Compound & Case & Theory & Remark & Adsorption energy before reaction (negative if bound) [eV] \\
\hline
(101) face of α-cristobalite (SiO2) bearing 4.9 single silanols (≡Si–OH) per square nanometre & reaction O-AlEt(OH)* + H2O → O-Al(OH)2* + C2H6 (co-reactant's ligand exchange; following O-H* + AlEt3 → O-AlEt2* + C2H6 and then O-AlEt2* + H2O → O-AlEt(OH)* + C2H6; the grafted Al is bonded to one O and one OH of the surface), A_cell = 1.63 nm² & RPBE//r2SCAN+rVV10 & not checked against measurements; includes a rearrangement of the surface & -0.81 \\